Calculated properties

Crystal & Symmetry & System & Method & Remark & E − E(P63mc, form 1) [meV per atom] \\
\hline
zinc-blende ZnS & F-43m & - & PBE & doubtful: it includes the strain energy of another functional's geometry & -1.02 \\
6H-SiC & - & starting from P63mc structure 2 & PET-MAD-S 1.6 (machine-learned potential) & - & -1.04 \\